Simulation summary

Within PBE+D3(BJ), β-AuSe [C2/m] (C2/m starting geometry (form 1)) is found to have a minimum distance from Au to any other atom of 2.480 Å.